Simulation summary

We ran DFT (r2SCAN) on HfVCAs (P6_3mc) and found that its shortest V–C distance is 2.14 Å, its shortest Hf–C distance is 2.26 Å and its shortest V–As distance is 2.52 Å.
When ordered Mg7Hf0.5Zr0.5 (Pm) is calculated with DFT (r2SCAN), the minimum Mg–Mg interatomic distance is 2.96 Å and the shortest Hf–Zr distance is 3.06 Å.
We ran DFT (r2SCAN) on ScGa6Al (P4/mmm) and found that its shortest Ga–Al distance is 2.82 Å, its minimum Ga–Ga interatomic distance is 2.85 Å and its shortest Sc–Ga distance is 2.92 Å.
When C6H16Br4N2Pb (P2_1/c) is calculated with r²SCAN+rVV10, the shortest N–H distance is 1.03 Å, the shortest H–C distance is 1.08 Å, the shortest H–Br distance is 2.29 Å and the shortest Pb–Br distance is 2.99 Å.
When SrMg2Zn3 (Cmcm) is calculated with DFT (r2SCAN), the minimum Zn–Zn interatomic distance is 2.46 Å, the shortest Mg–Zn distance is 2.72 Å and the shortest Sr–Zn distance is 3.36 Å.
We ran DFT (r2SCAN) on AgGeBO4 (I-4) and found that its shortest B–O distance is 1.48 Å, its shortest Ge–O distance is 1.75 Å and its shortest Ag–O distance is 2.34 Å.
When Ca2Au7Zn (P-4m2) is calculated with DFT (r2SCAN), the minimum Au–Au interatomic distance is 2.68 Å, the shortest Au–Zn distance is 2.76 Å and the shortest Ca–Au distance is 3.08 Å.
We ran DFT (r2SCAN) on La3ScAu2 (Ibam) and found that its shortest Sc–Au distance is 2.79 Å and its shortest La–Au distance is 2.97 Å.
We ran r²SCAN+U+rVV10 on manganese(IV) fluoride (Pnma) and found that its shortest Mn–F distance is 1.70 Å.
When Ba3Ni2P4 (C2/m) is calculated with DFT (r2SCAN), the minimum P–P interatomic distance is 2.22 Å, the shortest Ni–P distance is 2.28 Å and the shortest Ba–P distance is 3.14 Å.
We ran DFT (r2SCAN) on La2GdMg3Pt2Au (Amm2) and found that its shortest Mg–Au distance is 2.75 Å, its shortest Mg–Pt distance is 2.91 Å, its shortest Gd–Pt distance is 3.06 Å and its shortest La–Pt distance is 3.10 Å.
We ran DFT (r2SCAN) on La2Ni3AuSi4 (P-4m2) and found that its shortest Ni–Si distance is 2.36 Å, its shortest Au–Si distance is 2.49 Å and its shortest La–Si distance is 3.14 Å.